Simulation summary

compound	space group	method	net magnetization [μ_B/atom]
CsNa2BN2	I4/mmm	r2SCAN meta-GGA	0.00
γ-GeSi2N4	-	HSE06 hybrid DFT	0.00